Formula & Case & Method & Remark & Result \\
\hline
Ga vacancy near the interface of Al2O3 on GaN(0001) & 0.8 Å inside GaN from its Ga-polar (0001) interface with Al$_{2}$O$_{3}$ (interface 1), bonded to 3 N and 1 O & HISS & one site in one model; the defect moves or rebonds away from this site; includes a wider rearrangement of the stack; not converged with the cell's size; the same calculation in HSE06 missed its lab check & +4/+3 trap level above the GaN valence band edge 0.72 eV; +3/+2 trap level above the GaN valence band edge 1.89 eV; +2/-2 trap level above the GaN valence band edge 2.01 eV \\
H_i near the SiO$_{2}$/GaN(1-100) interface & 5.7 Å into the GaN from interface 1, bonded to 1 Ga + 1 N at charge +1, bonded to 3 Ga at charge -1 & HISS & one site in one model; a metastable level in HSE06; the H stays a proton, with its electrons on the stack's own atoms; the same calculation in HSE06 missed its lab check & +1/0 trap level above the GaN valence band edge 3.87 eV; 0/-1 trap level above the GaN valence band edge 2.56 eV \\